DFT results

Crystal	Symmetry	Method	Modulus of elasticity in shear [GPa]	Elastic modulus [GPa]
cubic Sr3Ni4In4	I-43m	r2SCAN	30	77
Pt5SiSb	P4/mmm	r2SCAN+rVV10	34	97.1
monoclinic SrSiN2	P2_1/c	r2SCAN	39	104
orthorhombic CaRh5As3	Cmcm	r2SCAN	46	126